Crystal	Space group	Method	Drude plasma frequency [eV]	Square root of the mean-square Fermi velocity [×10⁵ m/s]	Product of electrical resistivity ρ and carrier mean free path λ [×10⁻¹⁶ Ω m²]	Lowest plasma frequency ω_p [eV]	Largest intraband plasma frequency [eV]	Electrical resistivity times electron mean free path (ρ·λ) for transport along the best axis [×10⁻¹⁶ Ω m²]
intermetallic YIn2Sn2	Cmcm	DFT-r2SCAN	5.52	8.18	14.1	4.14	6.22	11.6
Hf2RhPt	Cmcm	DFT-r2SCAN	4.06	5.27	16.4	1.80	5.95	7.56
intermetallic V2RhPd8	C2/m	DFT-r2SCAN	3.01	2.59	16.7	2.69	3.17	14.7
scandium iron carbide (Sc2Fe17C2)	C2/m	DFT-r2SCAN	2.18	2.39	29.0	1.95	2.31	27.0